Simulation summary

Calculations on F-43m NbRuSb(110) on P-4m2 CdZnTe2(100) [zincblende (110)] with r2SCAN+rVV10 yield a work of separation of 1.83 J/m², a shortest distance across of 2.64 Å and an interface dipole of 0.03 eV. With r2SCAN+rVV10, we obtain for Pb(001) on a B-type pentoxide-structured Nb2O5(110) substrate (remark: this method failed a lab check: a work of adhesion's change between two substrates) a work of separation of 0.50 J/m², a work of adhesion (at most twice the metal's surface energy) of 0.50 J/m² and a contact angle of 85 degrees. With r2SCAN+rVV10, we obtain for Pm(0001) (P63/mmc) grown on AlF3(0001) (R-3c) (remark: this method failed a lab check: work of separation) a work of separation of 1.70 J/m². Calculations on NiGe(011) (Pnma) grown on Cu3Al(100) (Pmmn) with r2SCAN+rVV10 yield a work of separation of 2.36 J/m², a shortest distance across of 2.29 Å and a contact potential of -0.08 eV.